Simulation summary

compound  system  functional  remark  result
*Al(C2H5)3 decomposition to *Al(C2H5)2 + *C2H5 over the Al-terminated (001) facet of θ-phase CuAl2 with C2H5 preadsorbed at 6.2 nm⁻²  cell cross-section 1.46 nm^2  r2SCAN+rVV10//rev-vdW-DF2  the same calculation in rev-vdW-DF2 missed its lab check on clean surfaces' barriers; the surface itself rearranges; the layer rearranges into a higher form than its reference, and a lower one may exist  activation energy (E_a) relative to the adsorbed reactant state 1.75 eV; TS energy vs. gas-phase reactant 1.10 eV
N₂H₄* → NH₂NH* + H* on Rh(111) precovered with 6.0 Cl/nm²  1.01 nm² cell  optB88-vdW//rev-vdW-DF2  the same calculation in rev-vdW-DF2 missed its lab check on clean surfaces' barriers  activation energy (E_a) relative to the adsorbed reactant state 1.29 eV; E_TS − E(separately adsorbed products) 0.95 eV; coverage-induced shift of the transition-state energy from its clean-surface value, both relative to the gas phase 0.12 eV
reaction Ru(cymene)(chd)* → Ru(cyclo[CH2CHCHCHCHCH])(cymene)* + H* on Ru(0001) precovered with 5.0 H per nm²  1.59 nm² cell, chd: 1,3-cyclohexadiene, cymene: p-cymene  optB88-vdW//rev-vdW-DF2  the same calculation in rev-vdW-DF2 missed its lab check on clean surfaces' barriers; the search may have missed a lower arrangement of the layer  activation energy (E_a) relative to the adsorbed reactant state 0.76 eV; coverage-induced shift of the transition-state energy from its clean-surface value, both relative to the gas phase 0.11 eV
H abstraction from adsorbed cyclo[CCHCHCHCH] giving adsorbed cyclo[CCCHCHCH] and adsorbed H on Ni-terminated δ-Ni2Si(100) (b < a < c setting)  -  rev-vdW-DF2  this method missed its lab check  activation energy (E_a) relative to the adsorbed reactant state 0.76 eV
the reaction Ti(C6H6)* → Ti* + C6H6* on Si-terminated C54-TiSi2(111)  -  r2SCAN+rVV10//rev-vdW-DF2  the same calculation in rev-vdW-DF2 missed its lab check; only an estimate, as no saddle converged  activation energy (E_a) relative to the adsorbed reactant state 1.54 eV
decomposition of surface-bound BHF to surface-bound BH and fluorine adatom on W(110)  -  optB88-vdW//rev-vdW-DF2  the same calculation in rev-vdW-DF2 missed its lab check  activation energy (E_a) relative to the adsorbed reactant state 1.06 eV
elementary step BH2OC(CH3)(CHC(CH3)(O))(ads) → acac(ads) + BH2(ads) on the Mo(321) surface  acac: acetylacetonate  rev-vdW-DF2  this method missed its lab check  activation energy (E_a) relative to the adsorbed reactant state 0.45 eV; TS energy vs. gas-phase reactant -3.11 eV
reaction Ti(CH3)(Cp)* → Ti(Cp)* + CH3* on Al-terminated Al3Ti(110)  -  r2SCAN+rVV10//rev-vdW-DF2  the same calculation in rev-vdW-DF2 missed its lab check  activation energy (E_a) relative to the adsorbed reactant state 0.32 eV
formation of MoO* and Cl* from MoOCl* on the Mo/N-terminated β-Mo2N(001) slab  -  r2SCAN+rVV10//rev-vdW-DF2  the same calculation in rev-vdW-DF2 missed its lab check; the saddle has no imaginary mode on a rigid slab  activation energy (E_a) relative to the adsorbed reactant state 1.21 eV
decomposition of surface-bound CH2 to surface-bound CH and hydrogen adatom on Ir(111)  -  r2SCAN+rVV10//rev-vdW-DF2  the same calculation in rev-vdW-DF2 missed its lab check; the saddle is mainly another motion than the bond's breaking  activation energy (E_a) relative to the adsorbed reactant state 0.06 eV
surface dissociation step HCO* + * → CH* + O* on Al/Rh-terminated RhAl(110)  -  RPBE//rev-vdW-DF2  -  activation energy (E_a) relative to the adsorbed reactant state 1.31 eV
the reaction CHNH* → CNH* + H* on Al-terminated Al3Ta(110)  -  RPBE//rev-vdW-DF2  -  activation energy (E_a) relative to the adsorbed reactant state 1.72 eV